## trigonal lithium nickel oxide Li2NiO2 (space group P-3m1)
r2SCAN+U results
conduction-band density-of-states effective mass: 18 m₀
effective density of states for electrons at T = 300 K: 1.9e+21 cm⁻³
energy separation to the next conduction band of the same spin: 0.07 eV
effective hole mass: 2.7 m₀
density of states effective mass of holes: 5.5 m₀
effective density of states at the valence band edge at 300 K: 3.2e+20 cm⁻³

## orthorhombic copper cobalt oxide Cu2CoO3 (space group Pmmn)
r2SCAN+U results
conduction-band density-of-states effective mass: 11 m₀
effective density of states for electrons at T = 300 K: 8.6e+20 cm⁻³
energy separation to the next conduction band of the same spin: 0.00 eV
effective hole mass: 1.5 m₀
density of states effective mass of holes: 4.2 m₀
effective density of states at the valence band edge at 300 K: 2.2e+20 cm⁻³

## monoclinic cesium promethium hafnium telluride Cs2Pm2HfTe6 (space group C2/m)
r2SCAN+rVV10 results
conduction-band density-of-states effective mass: 0.91 m₀
effective density of states for electrons at T = 300 K: 2.2e+19 cm⁻³
E_CB2 − E_CB1: 0.15 eV
effective hole mass: 0.50 m₀
density of states effective mass of holes: 1.1 m₀
effective density of states at the valence band edge at 300 K: 2.8e+19 cm⁻³

## monoclinic CH6N5NaO3 (space group C2/c)
r2SCAN+rVV10 results
conduction-band density-of-states effective mass: 6.1 m₀
effective density of states for electrons at T = 300 K: 3.8e+20 cm⁻³
E_CB2 − E_CB1: 0.02 eV
effective hole mass: 7.2 m₀
density of states effective mass of holes: 6.2 m₀
effective density of states at the valence band edge at 300 K: 3.9e+20 cm⁻³